Relaxed structures from a DFT study of Bi on Ga's site in GaAs (F-43m)

They can include metastable forms and reference structures, such as a clean host or a free molecule. Learned potentials proposed many of the starting structures, and made any amorphous part.

A periodic cell (As108BiGa107, charge +1, net moment 1 μB), relaxed in HSE06:
216
Lattice="0 0 -17.0037 17.0042 0 0 0 -17.0043 0" pbc="T T T"
Ga 14.112 -14.112 -16.976
Ga 11.317 -11.317 -17
Ga 5.689 -5.689 -16.999
Ga 2.894 -2.894 -16.979
Bi 0.004 -0.004 -17
As 7.089 -15.586 -15.585
As 12.739 -15.586 -15.584
As 4.283 -12.722 -15.578
As 9.915 -12.749 -15.586
As 15.586 -12.739 -15.585
As 1.419 -9.915 -15.585
As 7.093 -9.911 -15.582
As 12.749 -9.915 -15.586
As 4.255 -7.089 -15.585
As 9.911 -7.094 -15.582
As 15.586 -7.089 -15.585
As 1.419 -4.265 -15.585
As 7.089 -4.255 -15.585
As 12.722 -4.283 -15.578
As 4.265 -1.419 -15.585
As 9.915 -1.419 -15.585
As 1.581 -15.417 -15.423
As 15.417 -1.582 -15.422
Ga 5.68 -14.168 -14.166
Ga 11.326 -14.162 -14.161
Ga 2.838 -11.325 -14.166
Ga 8.503 -11.333 -14.165
Ga 14.162 -11.326 -14.161
Ga 0.001 -8.503 -14.165
Ga 5.672 -8.502 -14.165
Ga 11.333 -8.503 -14.165
Ga 2.843 -5.678 -14.162
Ga 8.502 -5.672 -14.165
Ga 14.168 -5.68 -14.166
Ga 5.678 -2.843 -14.161
Ga 11.325 -2.838 -14.166
Ga 8.503 -0.001 -14.165
Ga 14.108 -16.979 -14.107
Ga 16.979 -14.108 -14.107
Ga 0.025 -2.894 -14.11
Ga 2.894 -0.025 -14.111
As 12.751 -12.751 -12.751
As 9.919 -9.919 -12.75
As 7.086 -7.086 -12.75
As 4.254 -4.254 -12.75
As 4.282 -15.58 -12.722
As 9.916 -15.587 -12.749
As 15.586 -15.586 -12.739
As 1.426 -12.722 -12.721
As 7.089 -12.75 -12.749
As 4.255 -9.917 -12.749
As 15.587 -9.916 -12.749
As 1.419 -7.089 -12.749
As 12.75 -7.089 -12.749
As 9.917 -4.255 -12.749
As 15.58 -4.282 -12.722
As 1.419 -1.419 -12.74
As 7.089 -1.419 -12.749
As 12.722 -1.426 -12.721
Ga 11.316 -17.002 -11.314
Ga 2.838 -14.168 -11.324
Ga 8.503 -14.167 -11.332
Ga 14.163 -14.163 -11.326
Ga 5.671 -11.335 -11.333
Ga 11.334 -11.334 -11.332
Ga 17.002 -11.316 -11.314
Ga 2.839 -8.502 -11.332
Ga 8.503 -8.503 -11.333
Ga 14.167 -8.503 -11.332
Ga 0.005 -5.689 -11.315
Ga 5.672 -5.672 -11.332
Ga 11.335 -5.671 -11.333
Ga 2.843 -2.843 -11.326
Ga 8.502 -2.839 -11.332
Ga 14.168 -2.838 -11.324
Ga 0.001 -0.001 -11.321
Ga 5.689 -0.005 -11.315
As 1.419 -15.586 -9.915
As 7.094 -15.583 -9.91
As 12.749 -15.586 -9.915
As 9.919 -12.751 -9.918
As 4.255 -12.75 -9.915
As 15.586 -12.749 -9.915
As 1.422 -9.911 -9.911
As 7.086 -9.919 -9.918
As 12.751 -9.919 -9.918
As 4.254 -7.086 -9.918
As 9.919 -7.086 -9.918
As 15.583 -7.094 -9.91
As 1.419 -4.255 -9.915
As 7.086 -4.254 -9.918
As 12.75 -4.255 -9.915
As 4.255 -1.419 -9.915
As 9.911 -1.422 -9.911
As 15.586 -1.419 -9.915
Ga 0 -14.166 -8.502
Ga 5.672 -14.167 -8.501
Ga 11.334 -14.167 -8.502
Ga 2.839 -11.333 -8.501
Ga 8.503 -11.335 -8.501
Ga 14.167 -11.334 -8.502
Ga 0.001 -8.503 -8.501
Ga 5.671 -8.503 -8.501
Ga 11.335 -8.503 -8.501
Ga 2.839 -5.672 -8.502
Ga 8.503 -5.671 -8.501
Ga 14.167 -5.672 -8.501
Ga 0.001 -2.839 -8.501
Ga 5.672 -2.839 -8.502
Ga 11.333 -2.839 -8.501
Ga 2.839 -0.001 -8.501
Ga 8.503 -0.001 -8.501
Ga 14.166 0 -8.502
As 4.255 -15.587 -7.088
As 9.912 -15.583 -7.093
As 15.586 -15.586 -7.089
As 7.086 -12.751 -7.085
As 1.418 -12.749 -7.089
As 12.749 -12.749 -7.088
As 4.254 -9.919 -7.085
As 9.918 -9.919 -7.086
As 15.582 -9.912 -7.093
As 1.422 -7.094 -7.094
As 7.086 -7.086 -7.086
As 12.751 -7.086 -7.085
As 4.255 -4.255 -7.088
As 9.919 -4.254 -7.085
As 15.587 -4.255 -7.088
As 1.419 -1.419 -7.089
As 7.094 -1.422 -7.094
As 12.749 -1.418 -7.089
Ga 5.69 -17.002 -5.688
Ga 2.843 -14.163 -5.678
Ga 8.502 -14.167 -5.67
Ga 14.168 -14.168 -5.679
Ga 0.004 -11.317 -5.687
Ga 5.672 -11.334 -5.67
Ga 11.335 -11.335 -5.67
Ga 2.839 -8.503 -5.671
Ga 8.503 -8.503 -5.669
Ga 14.167 -8.502 -5.67
Ga 5.671 -5.671 -5.669
Ga 11.334 -5.672 -5.67
Ga 17.002 -5.69 -5.688
Ga 2.838 -2.838 -5.679
Ga 8.503 -2.839 -5.671
Ga 14.163 -2.843 -5.678
Ga 0.001 -0.001 -5.682
Ga 11.317 -0.004 -5.687
As 1.419 -15.586 -4.266
As 7.089 -15.586 -4.255
As 12.724 -15.579 -4.28
As 4.253 -12.751 -4.253
As 9.916 -12.749 -4.255
As 15.579 -12.724 -4.28
As 1.418 -9.915 -4.255
As 7.086 -9.919 -4.254
As 12.749 -9.916 -4.255
As 4.255 -7.089 -4.255
As 9.919 -7.086 -4.254
As 15.586 -7.089 -4.255
As 1.426 -4.283 -4.282
As 7.089 -4.255 -4.255
As 12.751 -4.253 -4.253
As 4.283 -1.426 -4.282
As 9.915 -1.418 -4.255
As 15.586 -1.419 -4.266
Ga 2.897 -16.979 -2.897
Ga 0.028 -14.112 -2.893
Ga 16.979 -2.897 -2.897
Ga 14.112 -0.028 -2.892
Ga 5.679 -14.163 -2.842
Ga 11.325 -14.168 -2.837
Ga 2.843 -11.326 -2.842
Ga 8.502 -11.334 -2.837
Ga 14.168 -11.325 -2.837
Ga 0 -8.502 -2.838
Ga 5.672 -8.503 -2.837
Ga 11.334 -8.502 -2.837
Ga 2.838 -5.68 -2.837
Ga 8.503 -5.672 -2.837
Ga 14.163 -5.679 -2.842
Ga 5.68 -2.838 -2.837
Ga 11.326 -2.843 -2.842
Ga 8.502 0 -2.838
As 15.429 -15.429 -1.575
As 1.581 -1.581 -1.587
As 4.265 -15.586 -1.419
As 9.915 -15.586 -1.419
As 1.419 -12.739 -1.418
As 7.089 -12.749 -1.418
As 12.724 -12.724 -1.425
As 4.255 -9.916 -1.418
As 9.912 -9.912 -1.422
As 15.586 -9.915 -1.419
As 1.419 -7.089 -1.419
As 7.094 -7.094 -1.422
As 12.749 -7.089 -1.418
As 4.282 -4.282 -1.424
As 9.916 -4.255 -1.418
As 15.586 -4.265 -1.418
As 7.089 -1.419 -1.418
As 12.739 -1.419 -1.418
Ga 8.502 -14.166 0
Ga 2.897 -14.108 -0.025
Ga 0.001 -11.322 0
Ga 5.69 -11.316 -0.002
Ga 2.839 -8.503 0
Ga 8.503 -8.503 0.001
Ga 14.166 -8.502 0
Ga 0 -5.683 0
Ga 11.316 -5.69 -0.002
Ga 14.108 -2.897 -0.025
Ga 8.503 -2.839 0
Ga 5.683 0 0
Ga 11.322 -0.001 0
